- tantalum phosphide (TaP) (space group P63/mmc): PBEsol (remark: doubtful) electron-phonon interaction constant lambda 0.377
- L12 Pt3In: PBEsol electron-phonon interaction constant lambda 0.395, electron mean free path at room temperature 5.747 nm